According to r²SCAN+U+V, KFeF4 [Cmcm] (element: Fe) has an average linear-response Hubbard U (r2SCAN) of 4.28 eV and a mean extended Hubbard parameter V for metal–ligand pairs (r2SCAN, linear response) of 1.13 eV. According to r²SCAN+U+V, CuNiF6 [R-3] (element: Ni) has an average linear-response Hubbard U (r2SCAN) of 8.05 eV and a mean extended Hubbard parameter V for metal–ligand pairs (r2SCAN, linear response) of 1.51 eV.